Computed values

## crystalline AlSb (F-43m) containing 6.25 Se_Sb impurities per hundred Sb sites (1.1×10²¹ cm⁻³), neutral dopants in a periodic supercell, lattice constants fixed at the undoped r2SCAN+rVV10 values, without SOC
LAK on r2SCAN geometries results
remark: the same calculation in HSE06 missed its lab check; the sampled k-points may miss some valleys
Fermi level with the valence band maximum set to zero: 1.834 eV